compound & symmetry & system & theory & remark & result & observed \\
\hline
TiNb$_2$Mo$_2$N$_5$ & P3m1, No. 156 & - & r2SCAN & - & ab-plane electron-phonon resistivity at 300 K 52.77 μΩ-cm; c-axis resistivity due to electron-phonon scattering at 300 K 238.7 μΩ-cm; EPC constant λ 0.378; electronic MFP λ$_e$ (T = 300 K) 5.256 nm & - \\
Hf$_2$Si & P6$_3$/mmc, No. 194 & - & PBEsol & - & ab-plane electron-phonon resistivity at 300 K 53.52 μΩ-cm; c-axis resistivity due to electron-phonon scattering at 300 K 20.55 μΩ-cm; EPC constant λ 0.216; electronic MFP λ$_e$ (T = 300 K) 9.213 nm & - \\
Y2Pt3Si & R-3m & - & r2SCAN & - & ab-plane electron-phonon resistivity at 300 K 29.26 μΩ-cm; c-axis resistivity due to electron-phonon scattering at 300 K 10.07 μΩ-cm; EPC constant λ 0.322; electronic MFP λ$_e$ (T = 300 K) 9.034 nm & - \\
Sc$_2$Ag$_3$ & I4/mmm, No. 139 & - & r2SCAN & doubtful & ab-plane electron-phonon resistivity at 300 K 23.31 μΩ-cm & - \\
HfNbPd & P4/nmm, No. 129 & - & r2SCAN & - & ab-plane electron-phonon resistivity at 300 K 24.73 μΩ-cm; c-axis resistivity due to electron-phonon scattering at 300 K 26.86 μΩ-cm; EPC constant λ 0.433; electronic MFP λ$_e$ (T = 300 K) 5.630 nm & - \\
PdNiAgIn$_2$ & P3m1, No. 156 & at 4 GPa & r2SCAN & - & ab-plane electron-phonon resistivity at 300 K 8.766 μΩ-cm; c-axis resistivity due to electron-phonon scattering at 300 K 13.98 μΩ-cm; EPC constant λ 0.393; electronic MFP λ$_e$ (T = 300 K) 9.983 nm & - \\
Ba$_2$SrAg & P4mm, No. 99 & keeping the Ba$_2$SrZn lattice & PBEsol & - & ab-plane electron-phonon resistivity at 300 K 60.69 μΩ-cm; c-axis resistivity due to electron-phonon scattering at 300 K 61.66 μΩ-cm; EPC constant λ 0.393; electronic MFP λ$_e$ (T = 300 K) 5.440 nm & - \\
ZnAg & R-3m & - & r2SCAN & - & ab-plane electron-phonon resistivity at 300 K 6.235 μΩ-cm; c-axis resistivity due to electron-phonon scattering at 300 K 5.088 μΩ-cm; EPC constant λ 0.429; electronic MFP λ$_e$ (T = 300 K) 15.53 nm & ZnAg (phase not stated): resistivity 6.2 μΩ cm (298 K) \\